Simulation summary

Formula & Space group & Method & Calculated E_gap [eV] \\
\hline
AgZrB2O6 & C2/c & HSE & 1.80 \\
BaIrTeO6 & P312 & r²SCAN & 0.47 \\
MoWTeS3 & P3m1 & HSE & 0.00 \\
LiYb2Cl5 (lithium ytterbium chloride) & C2/c & HSE & 3.79 \\